Computed values

When La8IrPt2 [C2/m] is calculated with DFT-r2SCAN, the total magnetic moment per atom is 0.09 Bohr magnetons per atom. We ran DFT-r2SCAN on HfTiPdAg [P4mm] and found that its total magnetic moment per atom is 0.00 Bohr magnetons per atom. We ran DFT-r2SCAN on AuIn2PuO8 [C2/m] and found that its total magnetic moment per atom is 0.00 Bohr magnetons per atom. When Mn(OH)F [R3m] is calculated with r2SCAN+U+rVV10, the total magnetic moment per atom is 0.00 Bohr magnetons per atom. We ran DFT-r2SCAN on MnAuZn [P-62m, no. 189] and found that its total magnetic moment per atom is 1.35 Bohr magnetons per atom. We ran DFT-r2SCAN on BaNi2S3 [Cmcm, no. 63] and found that its total magnetic moment per atom is 0.00 Bohr magnetons per atom. We ran r2SCAN+rVV10 on CuUCl6 [C2/m, no. 12] and found that its total magnetic moment per atom is 0.12 Bohr magnetons per atom. We ran r2SCAN+rVV10 on Ca3LaNi2 [C2/m] and found that its total magnetic moment per atom is 0.00 Bohr magnetons per atom. We ran DFT-r2SCAN on Co4NiPt3 [Immm, no. 71] and found that its total magnetic moment per atom is 1.21 Bohr magnetons per atom. We ran DFT-r2SCAN on Mo3Se2S2 [P1, no. 1] and found that its total magnetic moment per atom is 0.00 Bohr magnetons per atom. We ran r2SCAN+U on NaAgPuCl6 [P-31c, no. 163] and found that its total magnetic moment per atom is 0.44 Bohr magnetons per atom. When ZrTi2Ge [Cmcm] is calculated with DFT-r2SCAN, the total magnetic moment per atom is 0.00 Bohr magnetons per atom.